Relaxed structures from a DFT study of the gas-phase protolysis WCl2I3 + HI → WClI4 + HCl

They can include metastable forms and fragments. Learned potentials proposed many of the starting structures.

A free molecule (2 Cl, 3 I and 1 W atoms, doublet), relaxed in ωB97X-D3(BJ):
6
pbc="F F F"
W -0.083 0.072 -0.075
Cl 1.245 0.629 -1.865
Cl -1.868 1.134 -0.825
I 1.605 1.352 1.391
I 0.29 -2.387 -0.748
I -1.189 -0.8 2.123

A free molecule (1 Cl, 4 I and 1 W atoms, doublet), relaxed in ωB97X-D3(BJ):
6
pbc="F F F"
W 0.115 0.049 -0.06
Cl 1.941 0.818 -1.004
I -0.323 -2.466 -0.524
I -1.184 1.832 1.304
I 1.07 -0.738 2.238
I -1.62 0.506 -1.953
